DFT results

With r2SCAN, we obtain for Mg2Be4SeS5 (P1) an average high-frequency dielectric constant of 4.653 and a mean long-wavelength refractive index of 2.157.

With HSE12s, we obtain for bixbyite In2O3 (Ia-3) a calculated bandgap of 2.9 eV. In the lab, it shows a band gap of 2.8 eV (cubic, direct).

With PBEsol, we obtain for Mg2FeH6 (magnesium iron hydride) (Fm-3m) a ν (Hill average) of 0.194, a polycrystalline longitudinal sound velocity of 7.709 km/s, a speed of sound (shear waves, polycrystal) of 4.752 km/s and a Debye characteristic temperature from elastic data of 813.4 K.

Calculations on Li2N3Br (P4/mbm) with PBEsol yield a m_e* of 0.58 m_e.